C2H6 adsorbed on Al-terminated RuAl(100) / r2SCAN+rVV10//rev-vdW-DF2 (remark: the same calculation in rev-vdW-DF2 missed its lab check on binding energies) / free energy of adsorption with harmonic vibrational contributions at 200 °C and 10 Pa: 0.71 eV / free energy of adsorption with harmonic vibrational contributions at 300 °C and 10 Pa: 0.89 eV / free energy of adsorption with harmonic vibrational contributions at 400 °C and 10 Pa: 1.07 eV
Li + Zn system (two neutral atoms in free space), energy: CM frame, scattering: classical, potential: repulsive part, state: lowest found / scalar-relativistic r2SCAN (remark: not checked against measurements) / momentum-transport cross section for collisions at 100 eV: 1.58 Å² / momentum-transport cross section for collisions at 300 eV: 0.791 Å² / momentum-transport cross section for collisions at 1000 eV: 0.315 Å² / momentum-transport cross section for collisions at 3000 eV: 0.122 Å²